Calculated properties

Crystal & Case & Functional & Remark & Result \\
\hline
gas-phase dissociative ionization e⁻ + GaMe2(NMe3) → GaMe(NMe3)⁺ + CH3 + 2 e⁻ & - & PBE0-D3(BJ)//ωB97X-D3(BJ) & not checked against measurements & thermochemical threshold energy at 0 K 7.96 eV \\
Si (silicon) & Sc in an interstitial position (Sc_i), in its lowest form at each charge & DD-r2SCAN & the spin is unsure & relaxation volume (charge +1, Fermi level at the valence band top) 14.0 Å³; relaxation volume (charge +1, Fermi level at the conduction band bottom) 11.2 Å³; slope of the formation energy with tensile biaxial strain in the (001) plane (charge +1, Fermi level at the valence band top) -109 meV/%; slope of the formation energy with tensile strain under uniaxial stress along [110] (charge +1, Fermi level at the valence band top, minimum over orientations) -58 meV/%; slope of the formation energy with tensile strain under uniaxial stress along [110] (charge +1, Fermi level at the valence band top, maximum over orientations) -45 meV/% \\
bond scission in CH2C* to give CH2* and C* on the C49-TiSi2(021) slab terminated by Si atoms (bulk cell with a < c < b) & - & RPBE//rev-vdW-DF2 & - & activation barrier from the adsorbed reactant 1.13 eV \\
adsorbed PF on the Si-terminated (011) facet of IrSi (axes chosen so that b < a < c) & - & optB88-vdW//rev-vdW-DF2 & the same calculation in rev-vdW-DF2 missed its lab check & formation energy (against HF(g), PH3(g) and H2(g)) -1.53 eV \\